First-principles data

When Ra3Sr2CaSe3Te3 (space group Cm) is calculated with PBEsol, the direction-averaged optical dielectric constant is 5.987 and the directionally averaged long-wavelength refractive index is 2.447.
When CaYAgZn (space group F4̄3m) is calculated with vdW-DF-C09, the volume is 22.4 A^3/atom.
We ran PET-MAD-S 1.6 (machine-learned potential) on Al₅P₂AsSb₂ (space group R3m) and found that its formation enthalpy is -0.45 eV atom⁻¹.
When Ba3SrCaO5 (space group Cm) is calculated with HSE06, the highest Gamma-point phonon wavenumber of the calculated cell is 351.8 1/cm.
We ran HISS on Li₂PbGeS₃Se (space group Cm) (+2% isotropic strain within the (010) plane) and found that its theoretical band gap is 3.02 eV.
When L10 NiFe (space group P4/mmm) (+3% uniaxial strain along [100], other dimensions held) is calculated with TPSS, the near-Fermi-level density of states (DOS, window half-width ≈ 0.2 eV) is 0.638 states/eV per atom, the mean Fermi velocity ⟨v_F⟩ is 4.589 10⁵ m/s, the electron spin polarization in an energy window around E_F is -49.73 %, the maximum local spin moment is 2.669 Bohr magnetons and the uniaxial stress σ (positive in tension) is 10.84 GPa. Measurements on unstrained Fe0.5Ni0.5 (alloy, Fm-3m) find an ordered moment of 2.54 μB (single crystal, for Fe, 300 K, disordered, neutron scattering).
When antifluorite rubidium selenide (space group Fm3̄m) is calculated with PBEsol (remark: without LO-TO splitting), the highest-frequency Γ mode without LO–TO splitting is 100 1/cm.
When MgSn₃ (space group I4/mmm) is calculated with MS1, the volume is 25.0 A^3/atom.
We ran WC on PbTl2Se2O8 (space group R-3m) and found that its formation enthalpy is -0.67 eV atom⁻¹.
We ran PET-OMat-S (machine-learned potential) on Cd₅SSe₃Te (space group Imm2) and found that its volume is 30.3 A^3/atom.
When NaSrP (space group F-43m) is calculated with PBEsol, the static dielectric constant κ is 10.1.
When SrCu (space group Cmcm) is calculated with WC, the near-Fermi-level density of states (DOS, window half-width ≈ 0.2 eV) is 0.557 states/eV per atom and the mean Fermi velocity ⟨v_F⟩ is 5.465 10⁵ m/s.
When ZrFe₂Ga (space group Fm3̄m) (keeping the TiFe₂Ga lattice) is calculated with r2SCAN (remark: doubtful: a control may not isolate what it is meant to, or may not be quite as described; without LO-TO splitting), the highest-frequency Γ mode without LO–TO splitting is 301 1/cm.
When Ag₂GeTe₂O (space group Cmc2₁) is calculated with r2SCAN (remark: without LO-TO splitting), the highest-frequency Γ mode without LO–TO splitting is 785 1/cm.
We ran SOGGA on Al₇N₂P₄As (space group R3m) (remark: doubtful: it includes the strain energy of another functional's geometry) and found that its formation enthalpy is -0.45 eV atom⁻¹.
When Cu₂TeI₆ (space group R3̄) is calculated with optB88-vdW, the volume is 37.3 A^3/atom.